First-principles data

At the DFT-r2SCAN level, an In atom (bonded to 5 O at 2.03 to 2.30 Å) in reduced-density amorphous InGaZnO4 (ρ = 4.75 g cm⁻³) (defect-free, quenched sample 1) (remark: such values missed their lab check, which had only other elements; a learned potential made the glass) shows a quadrupole coupling C_Q of ¹¹⁵In of -314 MHz and a field-gradient asymmetry η of 0.84.